Computed values

At the LAK on r²SCAN+rVV10 geometries level, 2H-MoTe2 (P63/mmc) doped on the Te site to Br/(Br + Te) = 6.25% (1.6×10²¹ cm⁻³) (bulk layered crystal, periodic array of neutral dopants, at the undoped r2SCAN+rVV10 lattice, site symmetry m, no spin-orbit coupling) (remark: not checked against measurements; another form is close in energy, and other methods may prefer it) shows a calculated mean energy of the in-gap dopant band (majority spin, VBM = 0) of 0.44 eV, a calculated E_bottom(in-gap impurity band, majority spin) − EV of 0.20 eV, a calculated majority-spin in-gap impurity band maximum above the valence band edge of 0.61 eV, a fractional occupation of the majority-spin impurity band in the band gap of 100 %, a fraction of the majority-spin in-gap impurity band localized on Br of 4 % and a percentage of the dopant-induced majority-spin band in the gap residing on the atoms next to bromine of 70 %.
At the HSE06 on r²SCAN geometries level, InP (F-43m) with 6.25% of the In atoms replaced by Pb (1.2×10²¹ cm⁻³) (periodic array of neutral dopants, at the undoped r2SCAN+rVV10 lattice, no spin-orbit coupling) (remark: not checked against measurements; its carriers are neither clearly free nor bound) shows a calculated mean energy of the in-gap dopant band (majority spin, VBM = 0) of 1.14 eV, a calculated E_bottom(in-gap impurity band, majority spin) − EV of 0.71 eV, a calculated majority-spin in-gap impurity band maximum above the valence band edge of 1.21 eV, a fractional occupation of the majority-spin impurity band in the band gap of 100 %, a fraction of the majority-spin in-gap impurity band localized on Pb of 28 % and a percentage of the dopant-induced majority-spin band in the gap residing on the atoms next to lead of 49 %.
At the LAK on r²SCAN geometries level, AlN:Sn (P6₃mc) with [Sn] = 6.7×10²⁰ cm⁻³ (1.39% of Al sites) (periodic array of neutral dopants, at the undoped r2SCAN lattice, no spin-orbit coupling) (remark: not checked against measurements) shows a calculated mean energy of the in-gap dopant band (majority spin, VBM = 0) of 3.83 eV, a calculated E_bottom(in-gap impurity band, majority spin) − EV of 3.75 eV, a calculated majority-spin in-gap impurity band maximum above the valence band edge of 3.85 eV, a fractional occupation of the majority-spin impurity band in the band gap of 100 %, a fraction of the majority-spin in-gap impurity band localized on Sn of 32 % and a percentage of the dopant-induced majority-spin band in the gap residing on the atoms next to tin of 53 %.
According to LAK on r²SCAN+rVV10 geometries, 2H-MoTe2 (P63/mmc) with Re on 12.5% of the Mo sites (1.6×10²¹ cm⁻³) (bulk layered crystal, periodic array of neutral dopants, at the undoped r2SCAN+rVV10 lattice, site symmetry mm2, no spin-orbit coupling) (remark: not checked against measurements; another form is close in energy, and other methods may prefer it) has a calculated mean energy of the in-gap dopant band (majority spin, VBM = 0) of 0.43 eV, a calculated E_bottom(in-gap impurity band, majority spin) − EV of 0.18 eV, a calculated majority-spin in-gap impurity band maximum above the valence band edge of 0.53 eV, a fractional occupation of the majority-spin impurity band in the band gap of 100 %, a fraction of the majority-spin in-gap impurity band localized on Re of 25 % and a percentage of the dopant-induced majority-spin band in the gap residing on the atoms next to rhenium of 14 %.
According to LAK on r²SCAN+rVV10 geometries, 2H-phase WSe2 (P63/mmc) with 2.08% F-for-Se substitution (dopant concentration 6.7×10²⁰ cm⁻³) (bulk layered crystal, periodic array of neutral dopants, at the undoped r2SCAN+rVV10 lattice, site symmetry m, no spin-orbit coupling) (remark: not checked against measurements; another form is close in energy, and other methods may prefer it) has a calculated mean energy of the in-gap dopant band (majority spin, VBM = 0) of 0.21 eV, a calculated E_bottom(in-gap impurity band, majority spin) − EV of 0.16 eV, a calculated majority-spin in-gap impurity band maximum above the valence band edge of 0.23 eV, a fractional occupation of the majority-spin impurity band in the band gap of 100 %, a fraction of the majority-spin in-gap impurity band localized on F of 6 % and a percentage of the dopant-induced majority-spin band in the gap residing on the atoms next to fluorine of 60 %.
According to r2SCAN, cubic BN (F-43m) with C on 6.25% of the B sites (5.3×10²¹ cm⁻³) (periodic array of neutral dopants, at the undoped r2SCAN lattice, site symmetry 3m, no spin-orbit coupling) (remark: not checked against measurements; the valence band edge is ill-defined) has a calculated mean energy of the in-gap dopant band (majority spin, VBM = 0) of 3.44 eV, a calculated E_bottom(in-gap impurity band, majority spin) − EV of 2.86 eV, a calculated majority-spin in-gap impurity band maximum above the valence band edge of 3.64 eV, a fractional occupation of the majority-spin impurity band in the band gap of 100 %, a fraction of the majority-spin in-gap impurity band localized on C of 45 % and a percentage of the dopant-induced majority-spin band in the gap residing on the atoms next to carbon of 32 %.
At the HSE06 on r²SCAN geometries level, tantalum-doped GeO2 in the rutile (P42/mnm) structure (Ta on 6.25% of Ge sites, 2.2×10²¹ Ta atoms per cm³) (periodic array of neutral dopants, at the undoped r2SCAN lattice, no spin-orbit coupling) (remark: not checked against measurements) shows a calculated mean energy of the in-gap dopant band (majority spin, VBM = 0) of 3.48 eV, a calculated E_bottom(in-gap impurity band, majority spin) − EV of 3.34 eV, a calculated majority-spin in-gap impurity band maximum above the valence band edge of 3.55 eV, a fractional occupation of the majority-spin impurity band in the band gap of 100 %, a fraction of the majority-spin in-gap impurity band localized on Ta of 77 % and a percentage of the dopant-induced majority-spin band in the gap residing on the atoms next to tantalum of 4 %.
At the r2SCAN level, 4H-SiC (P63mc) with Cd on 2.78% of the Si sites (1.3×10²¹ cm⁻³) (periodic array of neutral dopants, site beside 4 C (hexagonal), at the undoped r2SCAN lattice, site symmetry 3m, no spin-orbit coupling) (remark: not checked against measurements; another form is close in energy, and other methods may prefer it; the valence band edge is ill-defined) shows a calculated mean energy of the in-gap dopant band (majority spin, VBM = 0) of 0.17 eV, a calculated E_bottom(in-gap impurity band, majority spin) − EV of -0.06 eV, a calculated majority-spin in-gap impurity band maximum above the valence band edge of 0.33 eV, a fractional occupation of the majority-spin impurity band in the band gap of 99 %, a fraction of the majority-spin in-gap impurity band localized on Cd of 15 % and a percentage of the dopant-induced majority-spin band in the gap residing on the atoms next to cadmium of 36 %.